We ran r2SCAN with the gap of HSE06, with independent particles on spinel Al2ZnS4 and found that its maximum refractive index over all polarization directions at a wavelength of 450 nm is 2.56.
When NbTiAlO6 in P42nm, #102 is calculated with r2SCAN with the gap of HSE06, with independent particles, the maximum refractive index over all polarization directions at a wavelength of 450 nm is 2.51.
We ran r2SCAN with the gap of HSE06, with independent particles on TeO3 in R-3c and found that its maximum refractive index over all polarization directions at a wavelength of 450 nm is 2.25.
When Nb4Ti3Pb4Ba4O24 in Cm, #8 is calculated with r2SCAN with the gap of HSE06, with independent particles, the maximum refractive index over all polarization directions at a wavelength of 450 nm is 2.46.
When PbBi4Mg2Ti3O15 in P1 is calculated with r2SCAN with the gap of HSE06, with independent particles, the maximum refractive index over all polarization directions at a wavelength of 450 nm is 2.42.